First-principles data

At the rev-vdW-DF2 level, Nb(cyclo[CCHCHCHCH]) adsorbed on Si-terminated NbSi2(10-12) shows a shortest Nb–Si bond length between adsorbate and surface of 2.56 Å, a shortest adsorbate-surface Nb-Nb bond length of 3.17 Å, a shortest C–Si bond length between adsorbate and surface of 1.89 Å, a max. Nb-C bond length (adsorbate) of 2.44 Å and a longest C-C bond length in the adsorbate of 1.45 Å.